First-principles data

Calculations on BaCuTiTe3 [Cmcm] with r²SCAN (remark: the magnetic order is undecided) yield a largest atomic moment of 0.98 μB, a magnetisation of 0.07 T and a lead of parallel spins over the best other order of 0.0 meV per magnetic atom.
Calculations on yttrium oxytelluride [P-3m1] with r²SCAN+rVV10 yield a volume of 19 Å³ per atom.
With r²SCAN, we obtain for MoMn<sub>2</sub>C [Pnma] a shear modulus of 98 GPa and a Young's modulus of 249 GPa.
Calculations on the (10-10) FeMoF<sub>6</sub> surface [P-3m1] with r²SCAN+U yield an ionization potential of 7.5 eV.
Calculations on CrSn2O6 [P21212] with r²SCAN+U+rVV10 (remark: the magnetic order is undecided) yield a largest atomic moment of 1.97 μB, a magnetisation of 0.23 T, a size of the spin polarisation at Fermi level of 100 % and a lead of parallel spins over the best other order of 0.0 meV per magnetic atom.
Calculations on the (11-22) strontium digermanide surface [P-3m1] with r²SCAN yield a work function of 3.1 eV.
With r²SCAN, we obtain for Cr<sub>3</sub>Mn<sub>3</sub>In<sub>2</sub> [P4/mmm] an energy of formation of 0.0 eV per atom.
Calculations on Cr<sub>2</sub>ZnGe [P6<sub>3</sub>/mmc] with r²SCAN yield a volume of 16 Å³ per atom.